Calculated properties

- SrSn$_4$O$_9$ in P321: r2SCAN net magnetization 0.00 μ_B/atom
- FeCoB in Fmmm, (113) surface, slab: large: r2SCAN ΔE_F* (r2SCAN) -0.931 eV
- ordered Mg$_{0.5}$Cd$_{0.5}$S in R$\bar{3}$m: r2SCAN+rVV10 theoretical band gap 1.95 eV
- WBe16Sn7Ge8As32 in P-4: r2SCAN (remark: the magnetic order is undecided) maximum on-site magnetic moment 1.06 Bohr magnetons, saturation magnetic polarisation J$_s$ 0.02 T, E(lowest non-FM order) − E(FM) -1 meV per magnetic atom
- SiTeS in C2/m: r2SCAN optical dielectric constant calculated with r2SCAN 4.81
- Sc8ReAu2 in C2/m: r2SCAN minimum site-exchange energy of two unlike atoms 0.70 eV
- Zr2Al4C5 in R-3m: r2SCAN density 4.40 g/cc, cohesive energy E$_c$ 6.31 eV/atom, D(E$_F$) 0.173 per eV per atom
- NiAl$_5$ in I4/mcm: r2SCAN compression modulus 104 GPa
- sulvanite-type copper tantalum telluride: r2SCAN+rVV10 E$_f$ -0.07 eV/atom
- Mn$_6$AlSi in C2/m, (10$\bar{2}$) surface plane: r2SCAN specific surface energy 1.83 J/m2
- Cr$_2$TeO$_6$ in P4$_2$/mnm: HSE06 theoretical direct band gap 3.47 eV, theoretical band gap in the presence of spin-orbit coupling 3.48 eV
- Cu5Si in P-62m: r2SCAN shear modulus G 48 GPa, E-modulus 130 GPa